## PbSrHf2O6 [P4/mmm]
SevenNet-l3i5+D3(BJ) (machine-learned potential) results
volume: 14 Å³/atom